## Ga₄Al₃N₇ [Cm], B_Ga (site 4 of 4), 1 out of 8
GAM results
remark: doubtful: it includes the strain energy of another functional's geometry
substitution energy: 0.73 eV

## CsGaSe₂ [C2/c], In_Ga, 1 out of 8
DFT (PBEsol) results
substitution energy: 0.37 eV

## rutile IrO₂, Zr_Ir, 1 out of 8
OFR2 results
remark: doubtful: it includes the strain energy of another functional's geometry
substitution energy: -6.77 eV

## SrP [P6̄2m], S_P (site 1 of 2), 1 out of 18
DFT (r2SCAN) results
substitution energy: -0.61 eV

## Mn₂CoB₂ [Cmmm], Ni_Co, 1 out of 6
DFT (PBEsol) results
substitution energy: 0.06 eV

## Cu₂PS₄ [I4̄2m], As_P, 1 out of 8
MS0 results
remark: doubtful: it includes the strain energy of another functional's geometry
substitution energy: 1.03 eV

## tetragonal AgInSe₂, vanadium incorporated on the indium sublattice, 1 out of 8
hybrid DFT (HSE06) results
remark: doubtful: it includes the strain energy of another functional's geometry
substitution energy: -0.60 eV

## GaB₄P₅ [Imm2], Ge_B (site 1 of 2), 1 out of 12
DFT (LDA) results
remark: doubtful: it includes the strain energy of another functional's geometry
substitution energy: 1.92 eV

## Ta3B2 [P4/mbm], Cd substituting for Ta (6-fold site), 1 in 24
hybrid DFT (HSE06) results
substitution energy: 5.16 eV

## In₅GaN₆ [R3], C_N (site 4 of 4), 1 out of 12
MACE-MPA-0+D3(BJ) (machine-learned potential) results
substitution energy: 2.12 eV

## Sc4AgZnGa2 [R-3m], Ta substituting for Sc (8-fold site), 1 in 16
DFT (PBEsol) results
substitution energy: 1.61 eV

## rhombohedral BaBiO₃, Zr_Bi (site 1 of 2), 1 out of 8
DFT (r2SCAN) results
substitution energy: -7.50 eV

## Ca₃Zn₈In₃ [C2/m], Ga_In (8-fold site), 1 out of 6
DFT (r2SCAN) results
substitution energy: 0.02 eV

## monoclinic wolframite ScNbO₄, Ir_Sc, 1 out of 8
SevenNet-l3i5 (machine-learned potential) results
substitution energy: 8.56 eV

## ordered W₀.₇₅Mo₀.₂₅SeTe [P6̄m2], Nb_Mo, 1 out of 4
r2SCAN+rVV10 results
substitution energy: -0.99 eV

## tungstenite (WS₂) [P6₃/mmc], Ge_S, 1 out of 16
DFT (LDA) results
remark: doubtful: it includes the strain energy of another functional's geometry
substitution energy: 3.89 eV

## NbAu₂ [P6/mmm], Sn_Nb, 1 out of 9
DFT (r2SCAN) results
remark: doubtful
substitution energy: 1.41 eV

## Pb₇S₄Se₃ [P1], Te_Se (site 2 of 3), 1 out of 6
DFT (r2SCAN) results
substitution energy: 0.73 eV

## Ca₅Au₄In [P4/mmm], Zn_Au (site 2 of 2), 1 out of 16
PET-OMat-S (machine-learned potential) results
substitution energy: 1.11 eV

## LaY₂In₃ [P4/mmm], Hg_In (14-fold site), 1 out of 12
DFT (r2SCAN) results
substitution energy: 0.00 eV

## CaAg2In2 [Fmmm], Na substituting for Ca, 1 in 6
PET-OMAD-S (machine-learned potential) results
substitution energy: 1.24 eV

## m-LaNbO₄, Ag_Nb, 1 out of 4
DFT (PBEsol) results
substitution energy: 12.54 eV

## W₃SnS₄Se₄ [Pm], Cl_S (site 1 of 4), 1 out of 8
HSE06+D3(BJ) results
substitution energy: 1.15 eV

## ZrIrSn [P6̄2c], Cd_Sn, 1 out of 12
PET-MAD-S 1.6 (machine-learned potential) results
substitution energy: 1.07 eV

## TeI₄ [P1̄], Se_I (1-fold site), 1 out of 24
rVV10 results
substitution energy: 1.63 eV

## Mg2Pt3Ga2 [R-3m], In substituting for Ga, 1 in 14
DFT (r2SCAN) results
substitution energy: 0.49 eV

## TiCr2 [Fd-3m], Sb substituting for Ti, 1 in 8
r2SCAN+SOC results
substitution energy: 0.51 eV

## ordered PbCdS₁.₅Se₀.₅ [R3̄m], Sb_Se, 1 out of 4
r2SCAN+SOC results
remark: doubtful: it includes the strain energy of another functional's geometry
substitution energy: 2.11 eV

## stannite Cu2ZnGeS4 [I-42m], Ga substituting for Cu, 1 in 10
DFT (r2SCAN) results
substitution energy: 1.63 eV

## Bi₃InSe₆ [Cm], Hf_Bi (site 1 of 3), 1 out of 9
r2SCAN+D3(BJ) results
remark: doubtful
substitution energy: -2.23 eV

## Sc₅Si₂Sb [Fmmm], Zr_Sc (4-fold site), 1 out of 20
DFT (PBEsol) results
substitution energy: -0.09 eV

## SnGeSi10 [Pmm2], P substituting for Si (site 8 of 10), 1 in 20
MACE-MPA-0 (machine-learned potential) results
substitution energy: -0.32 eV